{"formula": "TiPtAu", "sg": "I4mm", "xc": "DFT (r2SCAN)", "volume [Å³ per atom]": 16.2}
{"formula": "CdZn4S2Se3", "sg": "R3m", "case": "(0001) biaxial strain, ε = -1.2%", "xc": "Stillinger-Weber (force field)", "volume [Å³ per atom]": 22.3}
{"formula": "Ru4ZnGa5", "sg": "P4/mmm", "xc": "PET-MAD-S 1.6 (machine-learned potential)", "volume [Å³ per atom]": 13.8}
{"formula": "SrSiS3", "sg": "Pm-3m", "xc": "vdW-DF2", "volume [Å³ per atom]": 22.9}